Simulation summary

We ran r²SCAN + Landauer transport on Cl solute at the Σ13(320)[001] symmetric tilt grain boundary of fcc Cu (on Cu sites, solute coverage 4.34 atoms/nm²) (remark: this method missed its lab check on pure metals' clean boundaries; the solute changed the boundary's structure; may not be converged) and found that its additional specific resistance due to the solute is 0.811 fΩ m², its AR is 0.928 fΩ m², its electron reflection coefficient R (mean) is 52.0 % and its Landauer conductance divided by cross-sectional area is 0.5599 ×10¹⁵ S/m².

When S at the Σ13(510)[001] symmetric tilt GB in bcc Mo (interstitial occupancy, solute areal density of 1.32×10¹⁴ cm⁻²) is calculated with PBEsol + Landauer transport (remark: the same calculation in r2SCAN missed its lab check on pure metals' clean boundaries; may not be converged), the additional specific resistance due to the solute is 0.076 fΩ m², the AR is 0.636 fΩ m², the electron reflection coefficient R (mean) is 44.7 % and the Landauer conductance divided by cross-sectional area is 0.7029 ×10¹⁵ S/m².

We ran LAK + Landauer transport on Mg substituting for Ni at the Σ5 (310)[001] symmetric tilt grain boundary in CsCl-type NiAl (3.86 solute atoms per nm²) (remark: the same calculation in r2SCAN missed its lab check on pure metals' clean boundaries; the solute changed the boundary's structure; may not be converged) and found that its additional specific resistance due to the solute is 0.365 fΩ m², its AR is 0.959 fΩ m², its electron reflection coefficient R (mean) is 48.9 % and its Landauer conductance divided by cross-sectional area is 0.5099 ×10¹⁵ S/m².

When the Ta-decorated (20-21)[1-210] symmetric tilt grain boundary in hcp Ru (on Ru sites, solute coverage 1.39 atoms/nm²) is calculated with PBEsol + Landauer transport (remark: the same calculation in r2SCAN missed its lab check on pure metals' clean boundaries; may not be converged), the additional specific resistance due to the solute is 0.078 fΩ m², the AR is 0.550 fΩ m², the electron reflection coefficient R (mean) is 45.1 % and the Landauer conductance divided by cross-sectional area is 0.8203 ×10¹⁵ S/m².

When S substituting for Ti at the (113) twin boundary in C54 TiSi2 (2.79 solute atoms per nm², axes named a < b < c) is calculated with PBEsol + Landauer transport (remark: the same calculation in r2SCAN missed its lab check on pure metals' clean boundaries; may not be converged), the additional specific resistance due to the solute is 1.12 fΩ m², the AR is 2.78 fΩ m², the electron reflection coefficient R (mean) is 62.5 % and the Landauer conductance divided by cross-sectional area is 0.2250 ×10¹⁵ S/m².

When RuAl (CsCl structure) Σ3 (111)[1-10] STGB containing Ru substituted for Al (GB solute coverage = 1.62 atoms nm⁻²) is calculated with r²SCAN + Landauer transport (remark: this method missed its lab check on pure metals' clean boundaries; may not be converged), the additional specific resistance due to the solute is -0.090 fΩ m², the AR is 1.41 fΩ m², the electron reflection coefficient R (mean) is 66.3 % and the Landauer conductance divided by cross-sectional area is 0.4688 ×10¹⁵ S/m².

We ran PBEsol + Landauer transport on C substituting for Si at the (110) twin boundary in MnP-type NiSi (2.94 solute atoms per nm²) (remark: the same calculation in r2SCAN missed its lab check on pure metals' clean boundaries) and found that its additional specific resistance due to the solute is 0.73 fΩ m², its AR is 1.87 fΩ m², its electron reflection coefficient R (mean) is 53.6 % and its Landauer conductance divided by cross-sectional area is 0.2858 ×10¹⁵ S/m².

We ran PBEsol + Landauer transport on Cu at the Σ3(111)[1-10] coherent twin boundary in fcc Ir (on Ir sites, solute coverage 3.12 atoms/nm²) (remark: the same calculation in r2SCAN missed its lab check on pure metals' clean boundaries; may not be converged) and found that its additional specific resistance due to the solute is 0.212 fΩ m², its AR is 0.308 fΩ m², its electron reflection coefficient R (mean) is 37.1 % and its Landauer conductance divided by cross-sectional area is 1.203 ×10¹⁵ S/m².